{"formula": "magnesium indium oxide (Mg2InO4)", "sg": "#139", "xc": "MACE-MPA-0 (machine-learned potential)", "remark": "without LO-TO splitting", "ω_max(Γ) [1/cm]": 709}
{"formula": "Co2AgSn4 intermetallic", "sg": "#166", "xc": "HSE06", "remark": "without LO-TO splitting", "ω_max(Γ) [1/cm]": 219}
{"formula": "Hg3Zn5S6Se2", "sg": "P3m1", "xc": "Stillinger-Weber (force field)", "remark": "without LO-TO splitting", "ω_max(Γ) [1/cm]": 453}
{"formula": "potassium lithium chromium oxide (KLiCrO4)", "sg": "#82", "xc": "PET-MAD-S 1.6 (machine-learned potential)", "remark": "without LO-TO splitting", "ω_max(Γ) [1/cm]": 915}
{"formula": "V2MoTiN4", "sg": "P-6m2", "xc": "PBEsol", "remark": "without LO-TO splitting", "ω_max(Γ) [1/cm]": 629}
{"formula": "titanium niobium carbide (Ti3NbC3)", "sg": "#63", "xc": "MACE-MPA-0 (machine-learned potential)", "remark": "without LO-TO splitting", "ω_max(Γ) [1/cm]": 670}
{"formula": "Sr4PBiSe", "sg": "I4mm", "xc": "MACE-MPA-0+D3(BJ) (machine-learned potential)", "remark": "without LO-TO splitting", "ω_max(Γ) [1/cm]": 268}
{"formula": "Pb5MgSe3Te3", "sg": "#156", "xc": "MACE-MPA-0 (machine-learned potential)", "remark": "without LO-TO splitting", "ω_max(Γ) [1/cm]": 206}
{"formula": "rubidium copper selenide (RbCuSe)", "sg": "#194", "xc": "PBEsol", "remark": "without LO-TO splitting", "ω_max(Γ) [1/cm]": 191}
{"formula": "scandium gallium aluminum nitride (Sc2GaAlN4)", "sg": "#82", "case": "+3% axial strain in the [110] direction", "xc": "PBEsol", "remark": "without LO-TO splitting", "ω_max(Γ) [1/cm]": 632}
{"formula": "CHN", "sg": "#107", "case": "under an applied pressure of 4 GPa", "xc": "optB88-vdW", "remark": "without LO-TO splitting", "ω_max(Γ) [1/cm]": 3142}
{"formula": "HgCdSeTe", "sg": "#31", "xc": "Stillinger-Weber (force field)", "remark": "without LO-TO splitting", "ω_max(Γ) [1/cm]": 244}